{"formula": "tetragonal CdPbO2", "sg": "P4mm", "xc": "TPSS", "remark": "doubtful", "reciprocal of the direction-averaged inverse hole effective mass [m0]": 0.665}
{"formula": "Rb5AgTe3", "sg": "P-62m", "case": "at 2 GPa", "xc": "DFT-r2SCAN", "reciprocal of the direction-averaged inverse hole effective mass [m0]": 1.398}
{"formula": "YSc6InN8", "sg": "Pmm2", "case": "-0.75% biaxial strain in the (001) plane", "xc": "DFT-PBE", "remark": "doubtful: the gap is so narrow that the bands may be inverted", "reciprocal of the direction-averaged inverse hole effective mass [m0]": 0.402}
{"formula": "tetragonal Li2S", "sg": "P42/mnm", "xc": "r2SCAN+D3(BJ)", "remark": "doubtful", "reciprocal of the direction-averaged inverse hole effective mass [m0]": 0.884}
{"formula": "Cs4SnPb3Br12", "sg": "Im-3m", "xc": "DFT-PBEsol", "reciprocal of the direction-averaged inverse hole effective mass [m0]": 0.106}
{"formula": "tetragonal TaNb2SbO10", "sg": "P4mm", "xc": "DFT-PBE", "reciprocal of the direction-averaged inverse hole effective mass [m0]": 1.504}
{"formula": "monoclinic In3BN4", "sg": "Pm", "xc": "DFT-r2SCAN", "reciprocal of the direction-averaged inverse hole effective mass [m0]": 0.172}
{"formula": "trigonal In2AlP2As", "sg": "P3m1", "case": "using the Ga2AlP2As cell parameters", "xc": "MS2", "reciprocal of the direction-averaged inverse hole effective mass [m0]": 0.247}
{"formula": "trigonal MgZn2S2Se", "sg": "P3m1", "xc": "DFT-PBEsol", "reciprocal of the direction-averaged inverse hole effective mass [m0]": 0.340, "Voigt–Reuss–Hill shear modulus [GPa]": 24.50, "E_Hill [GPa]": 65.42, "stiffness matrix element C11 [GPa]": 107.2, "stiffness matrix element C12 [GPa]": 48.65}
{"formula": "alpha-GeTe", "sg": "R3m", "case": "+1.5% (0001) biaxial strain, out-of-plane dimension fixed", "xc": "revPBE", "reciprocal of the direction-averaged inverse hole effective mass [m0]": 0.359, "E(ε) − E(0) [meV/atom]": 4.221, "average in-plane stress (tensile positive) [GPa]": 1.362, "measured": "GeTe (R3m): hole mass = 0.3 m_e (2e+20 carriers per cm³, density-of-states)"}
{"formula": "orthorhombic SnF2Br2", "sg": "Cmmm", "case": "+2.4% (010) biaxial strain", "xc": "GLLB-SC", "remark": "doubtful", "reciprocal of the direction-averaged inverse hole effective mass [m0]": 4.169}
{"formula": "monoclinic ordered HfS0.5Se1.5", "sg": "Cm", "xc": "DFT-PBE", "reciprocal of the direction-averaged inverse hole effective mass [m0]": 0.269}
{"formula": "monoclinic Ta3VO10", "sg": "Pm", "case": "P = 10 GPa", "xc": "GLLB-SC", "reciprocal of the direction-averaged inverse hole effective mass [m0]": 2.679}
{"formula": "monoclinic CdPbSSe", "sg": "Cm", "xc": "DFT-PBE", "reciprocal of the direction-averaged inverse hole effective mass [m0]": 0.713}
{"formula": "ordered In0.5Ga0.5Se", "case": "2D sheet", "xc": "rSCAN", "remark": "doubtful", "reciprocal of the direction-averaged inverse hole effective mass [m0]": 2.704}
{"formula": "monoclinic ordered Al0.5In0.5GaO3", "sg": "Cm", "xc": "DFT-PBE", "remark": "doubtful", "reciprocal of the direction-averaged inverse hole effective mass [m0]": 1.786}